First-principles data

[r²SCAN molecular dynamics] Si(100)-(2×1), with one Cl on each dimer atom, then modified (Cl replaced by F: 3.4 per nm²), recoil ejection of F from the surface, kick along the outward normal to the F atom, which has 1 F-Si bond to the surface and lies 0.42 Å below the highest atom, 1.18 nm² cell at 0 K, one trajectory after a recoil of 6.889 eV: restoring force F acting on the recoiling F atom at 6.74 fs = 4.06 eV/Å, restoring force F acting on the recoiling F atom at 14.9 fs = 3.15 eV/Å, restoring force F acting on the recoiling F atom at 25.32 fs = 1.98 eV/Å, restoring force F acting on the recoiling F atom at 36.3 fs = 1.18 eV/Å, restoring force F acting on the recoiling F atom at 52.45 fs = 0.43 eV/Å, restoring force F acting on the recoiling F atom at 71.13 fs = 0.12 eV/Å